DFT results

1. orthorhombic Mo4Zn5Ga5 [Cmmm, no. 65], spin-orbit: if heavy: r²SCAN with the coupling to phonons Sommerfeld coefficient γ (r2SCAN, SOC-corrected where applicable) 28.65 mJ/(mol K²)
2. tetragonal LiCu2VS4 [P-42m, no. 111], temperature: 300, mass of: V, mass: 180.9: Boltzmann equation in r²SCAN, with V's mass set to 180.9 share of κ_lat due to interband phonon tunnelling at room temperature (r2SCAN, Boltzmann equation, mass substitution on one element) 0.87 %, r2SCAN BTE 4ph share of heat-carrying phonon scattering at room temperature with mass substitution on one element 17.2 %, mean free path above which phonons carry half of the heat at room temperature (Boltzmann transport equation, r²SCAN, altered mass for one element) 122.8 nm, κL along a at room temperature (BTE, r2SCAN, one element's mass modified) 11.86 W/m·K, r2SCAN lattice thermal conductivity κ_lat in the b direction at room temperature from the Boltzmann transport equation with one element's mass altered 11.86 W/m·K, κL along c at room temperature (r2SCAN BTE, mass of one atomic species changed) 4.09 W/m·K
3. monoclinic Sc7O2N5 [C2/m, no. 12]: PBEsol shear modulus μ 159 GPa, E-modulus 380 GPa
4. (101)-oriented tetragonal YCu2Si2 surface [I4/mmm, no. 139]: PBEsol work function φ 3.25 eV
5. orthorhombic CaMgCd2O4 [Pmn21, no. 31]: r2SCAN hydrostatic piezoelectric coefficient dh 16.9 pC/N, minimum principal piezoelectric strain coefficient for a field along the polar axis -37.0 pC/N, maximum shear piezoelectric coefficient 95.2 pC/N, max. thickness-shear k² 52.5 %
6. calcite-type FeBO3, temperature: 300: HSE06 (remark: without scattering by spins) highest principal lattice thermal conductivity at room temperature from the Peierls–Boltzmann equation with the HSE06 hybrid functional 14.95 W/m·K, mean lattice contribution to the thermal conductivity at room temperature with all elements monoisotopic (Boltzmann equation, HSE06) 14.82 W/m·K, a-axis lattice thermal conductivity at room temperature (BTE, HSE06) 14.95 W/m·K, b-axis lattice thermal conductivity at room temperature (HSE06, phonon BTE) 14.95 W/m·K, lattice thermal conductivity along the c axis at room temperature (BTE, HSE06) 13.90 W/m·K
7. (20-3)-oriented monoclinic HfZr5N8 surface [Cm, no. 8]: r2SCAN (remark: may be polar) specific surface energy 1.76 J/m²
8. monoclinic LuAgV2Te4 [P21/m, no. 11]: HSE06 calculated bandgap 1.73 eV
9. monoclinic Sc6S5 [C2/m, no. 12]: r2SCAN shear modulus μ 52 GPa, E-modulus 133 GPa
10. monoclinic Tl2SrSb4Si4O20 [Pc, no. 7]: r²SCAN+rVV10 shear modulus μ 55 GPa, E-modulus 136 GPa
11. cubic In3TaSe4 [I-43m, no. 217]: B3LYP, of the electrons alone, at long wavelengths n_max − n_min 0.000, index of refraction (n) 2.592
12. orthorhombic CoMn2N3 [Imm2, no. 44]: r2SCAN largest local moment 2.80 μ_B, μ_0M_s 0.73 T, absolute value of the spin polarization at EF 99 %
13. SrCa2 [Immm]: r2SCAN calculated bandgap 0.00 eV
14. triclinic Y4Si3H4Br4F10 [P-1, no. 2]: r²SCAN with independent particles and HSE06's gap, where absorption reaches 1 per μm (remark: by direct transitions alone, 0.12 eV above the indirect gap) photon energy at α = 1 × 10⁴ cm⁻¹ 4.69 eV
15. tetragonal Ba5SnBr4 [I4/m, no. 87]: r2SCAN B0 24 GPa
16. Ni3MnO4 [Pm-3m]: r²SCAN+U cell volume per atom 9.6 Å³ per atom